{"compound": "bare Si(100) slab with p(2×2) dimer buckling", "system": "Si atom (in CH3Cl2Si; bonded to C and 2 Cl, and to Si of the surface) of reacted SiMeCl3 (split into CH3Cl2Si (on Si) and Cl (on Si)), 0.85 nm⁻² coverage", "method": "HSE06 ΔSCF on r2SCAN+rVV10 geometries", "remark": "its lab check passed, but had no case like this; other products may be lower", "EB(Si 2p3/2) (adsorbate-free surface E_vac = 0, calibrated to one experimental line) [eV]": 106.69, "ΔEB(Si 2p3/2) relative to the substrate line [eV]": 2.40}